Task: estimate the HSE result for an O(N) center in sinoite (disilicon dinitride oxide) (charge 0, spin 1/2, about C1 symmetry, nucleus: O with 2 Si at 1.62 to 1.63 Å, 1.62 Å from the atom with the most spin) (remark: this charge is never the stable one).
Answer: site-projected net spin of p character (PAW sphere) 0.063 electrons

Task: estimate the HSE result for Al on Hf's site in HfZrO4 (Pc) (polar orthorhombic phase, Hf and Zr in alternate (001) planes, charge +1, spin 1, about C1 symmetry, nucleus: O with 1 Al at 1.94 Å, 1 Zr at 2.41 Å and 1 Hf at 2.57 Å, with the most spin) (remark: a lower, rearranged state exists).
Answer: site-projected net spin of p character (PAW sphere) 0.719 electrons

Q: What does HSE give for the (V(Ga) + V(N)) complex in alpha-gallium mononitride (charge +2, spin 1, about Cs symmetry, nucleus: N with 3 Ga at 1.92 to 1.93 Å, with the most spin, mean of 2 alike)?
A: The site-projected net spin of p character (PAW sphere) is 0.528 electrons.

Task: estimate the HSE result for the (Mg(Zn) + Zn(Ga)) complex in indium gallium zinc oxide (P2/m) (Ga and Zn ordered in rows, charge 0, spin 1/2, about C1 symmetry, nucleus: O with 1 Ga at 1.89 Å, 2 Zn at 1.99 Å and 1 Mg at 2.10 Å, 2.81 Å from the atom with the most spin).
Answer: site-projected net spin of p character (PAW sphere) 0.026 electrons

Q: What does HSE give for Sn on Si's site next to interstitial O in alpha-quartz SiO2 (P3221) (charge +1, spin 1/2, about C1 symmetry, nucleus: O with 1 O at 1.32 Å and 1 Si at 1.74 Å, 1.32 Å from the atom with the most spin)?
A: The site-projected net spin of p character (PAW sphere) is 0.327 electrons.

Q: What does HSE give for a Ru(Hf) center in monoclinic hafnium dioxide (charge -1, spin 1/2, about C1 symmetry, nucleus: O with 3 Hf at 2.13 to 2.23 Å and 1 Ru at 2.23 Å, 2.23 Å from the atom with the most spin)?
A: The site-projected net spin of p character (PAW sphere) is 0.004 electrons.

Task: estimate the HSE result for a Fe(Al) center in alpha-aluminium oxide (charge 0, spin 5/2, about C3 symmetry, nucleus: O with 3 Al at 1.85 to 1.97 Å and 1 Fe at 2.07 Å, 2.07 Å from the atom with the most spin, mean of 3 alike).
Answer: site-projected net spin of p character (PAW sphere) 0.072 electrons

Task: estimate the HSE result for a C(N) center in beta-trisilicon tetranitride (P63/m) (charge 0, spin 1/2, on the N site with 3 Si at a mean 1.73 Å, about C3h symmetry, nucleus: N with 3 Si at 1.73 to 1.74 Å, 2.88 Å from the atom with the most spin, mean of 6 alike).
Answer: site-projected net spin of p character (PAW sphere) 0.008 electrons

Q: What does HSE give for the (V(O) + V(Zr)) complex in monoclinic zirconium oxide (charge -3, spin 1/2, on the O site with 3 Zr at a mean 2.09 Å, about C1 symmetry, nucleus: O with 4 Zr at 2.13 to 2.31 Å, 5.55 Å from the atom with the most spin)?
A: The site-projected net spin of p character (PAW sphere) is 0.003 electrons.

Q: What does HSE give for the (Cu(Zn) + V(Zn)) complex in wurtzite zinc monoxide (P63mc) (charge -1, spin 1, about Cs symmetry, nucleus: O with 1 Cu at 1.91 Å and 3 Zn at 2.01 to 2.03 Å, 1.91 Å from the atom with the most spin, mean of 2 alike)?
A: The site-projected net spin of p character (PAW sphere) is 0.183 electrons.

Task: estimate the HSE result for a N(i) center in w-aluminium nitride (charge -2, spin 1/2, about Cs symmetry, nucleus: N with 4 Al at 1.88 to 1.91 Å, 5.12 Å from the atom with the most spin) (remark: this charge is never the stable one).
Answer: site-projected net spin of p character (PAW sphere) 0.010 electrons

Q: What does HSE give for the (Mg(In) + V(In)) complex in c-indium sesquioxide (charge 0, spin 1, on the In site with 6 O at a mean 2.18 Å and the In site with 6 O at a mean 2.19 Å, about C1 symmetry, nucleus: O with 1 O at 1.21 Å, 1.21 Å from the atom with the most spin)?
A: The site-projected net spin of p character (PAW sphere) is 0.782 electrons.